amorphous phase of In-Ga-Zn-O with 2:3:1 cation stoichiometry, Ga atom (bonded to 4 O; 3.56 Å from the defect) at interstitial H (charge -1; as H on metal; nearest metals Zn at 1.7 Å, Zn at 2.0 Å, In at 2.4 Å, In at 2.8 Å and Ga at 3.6 Å) by LAK on r2SCAN geometries (remark: such values missed their lab check; a learned potential made the glass; usually not the lowest form at this charge; includes a lasting rearrangement of the glass) => ⁷¹Ga QCC (C_Q) -17.5 MHz
a-Ga-Zn-O (cation ratio Ga:Zn = 5:1), Ga atom (bonded to 5 O; to 6 O without the defect; 3.31 Å from the defect) at an O vacancy with one H 2.1 Å away (charge -1; as H on metal; the missing O was bonded to 3 Ga; the metals nearest to the vacant site are Ga at 1.5 Å, Ga at 1.6 Å, Ga at 2.1 Å, Ga at 3.2 Å and Zn at 3.3 Å) by LAK on r2SCAN geometries (remark: such values missed their lab check; a learned potential made the glass; metals trap two of the electrons) => ⁷¹Ga QCC (C_Q) 26.9 MHz